Calculated properties

* isolated F⁰–Cd⁰ atom pair, lowest state identified, spin-unrestricted SCF: scalar-relativistic LDA (remark: unlike r2SCAN's) net number of unpaired electrons at 0.25 Å 1, net number of unpaired electrons at 0.3 Å 1
* isolated Ru⁰–Sn⁰ atom pair, lowest state identified, spin-unrestricted SCF: scalar-relativistic ωB97M-V (remark: unlike r2SCAN's) net number of unpaired electrons at 0.45 Å 2, net number of unpaired electrons at 0.6 Å 0.00
* isolated B⁰–Ar⁰ atom pair, lowest state identified, spin-unrestricted SCF: scalar-relativistic ωB97M-V (remark: unlike r2SCAN's) net number of unpaired electrons at 0.7 Å 1
* isolated Sc⁰–Bi⁰ atom pair, lowest state identified, spin-unrestricted SCF: scalar-relativistic ωB97M-V (remark: unlike r2SCAN's) net number of unpaired electrons at 1.6 Å 0.00
* isolated N⁰–Pt⁰ atom pair, lowest state identified, spin-unrestricted SCF: scalar-relativistic ωB97M-V (remark: unlike r2SCAN's) net number of unpaired electrons at 0.4 Å 1, net number of unpaired electrons at 0.6 Å 1
* an isolated pair of neutral Hf and Au atoms, lowest electronic state found, spin-unrestricted: scalar-relativistic Hartree-Fock (remark: unlike r2SCAN's) net number of unpaired electrons at 0.7 Å 3, net number of unpaired electrons at 1.6 Å 3
* isolated Co⁰–Zn⁰ atom pair, lowest state identified, spin-unrestricted SCF: scalar-relativistic LDA (remark: unlike r2SCAN's) net number of unpaired electrons at 1.4 Å 1, net number of unpaired electrons at 1.5 Å 1
* an isolated pair of neutral Zr and Bi atoms, lowest electronic state found, spin-unrestricted: scalar-relativistic ωB97M-V (remark: unlike r2SCAN's) net number of unpaired electrons at 0.4 Å 1, net number of unpaired electrons at 1.8 Å 1, net number of unpaired electrons at 2 Å 1
* isolated In⁰–Ir⁰ atom pair, lowest state identified, spin-unrestricted SCF: scalar-relativistic r2SCAN net number of unpaired electrons at 1.8 Å 2, net number of unpaired electrons at 2 Å 2, net number of unpaired electrons at 2.2 Å 2, net number of unpaired electrons at 2.4 Å 2
* neutral gas-phase Fe atom, spin-polarized, lowest-energy state found: scalar-relativistic r2SCAN net number of unpaired spins 4, highest occupied orbital energy -4.53 eV
* isolated Mg⁰–Fe⁰ atom pair, lowest state identified, spin-unrestricted SCF: scalar-relativistic Hartree-Fock (remark: unlike r2SCAN's) net number of unpaired electrons at 0.8 Å 2, net number of unpaired electrons at 0.9 Å 2, net number of unpaired electrons at 1.2 Å 4, net number of unpaired electrons at 1.3 Å 4, net number of unpaired electrons at 1.4 Å 4, net number of unpaired electrons at 2 Å 6
* an isolated pair of neutral Kr and Rb atoms, lowest electronic state found, spin-unrestricted: scalar-relativistic r2SCAN net number of unpaired electrons at 1.3 Å 3, net number of unpaired electrons at 1.4 Å 1, net number of unpaired electrons at 1.5 Å 1, net number of unpaired electrons at 1.6 Å 1, net number of unpaired electrons at 1.8 Å 1, net number of unpaired electrons at 2 Å 1